Crystal  System  Theory  Remark  ⁷⁵As hyperfine principal component A_1 (ordered by increasing magnitude) [MHz]  Arsenic-75 hyperfine tensor eigenvalue with the middle absolute value [MHz]  Arsenic-75 hyperfine tensor eigenvalue with the largest absolute value [MHz]
ZB GaAs  substitutional chromium impurity at the gallium site, charge 0, spin 3/2, about C3v symmetry, nucleus: As with 4 Ga at 2.45 to 2.46 Å, 6.18 Å from the atom with the most spin, mean of 6 alike  HSE06  the isotropic part lacks core polarization; in a test radical the isotropic part was over 25% off the all-electron value  0.43  0.57  -6.47
wurtzite GaN  substitutional arsenic impurity at the nitrogen site next to a substitutional iron impurity at the gallium site, charge -1, spin 2, about C1 symmetry, nucleus: As with 3 Ga at 2.26 Å and 1 Fe at 2.31 Å, part of the defect, 2.31 Å from the atom with the most spin  HSE06  the isotropic part lacks core polarization; in a test radical the isotropic part was over 25% off the all-electron value  69.5  69.8  76.9
diamond cubic Si  substitutional arsenic dopant next to a substitutional sulfur dopant, charge 0, spin 1/2, about Cs symmetry, nucleus: As with 3 Si at 2.37 Å, part of the defect, 4.01 Å from the atom with the most spin  HSE06  the cell is far too small for this state; rough, as it's sensitive to the k-mesh; the isotropic part lacks core polarization; in a test radical the isotropic part was over 25% off the all-electron value  115  115  117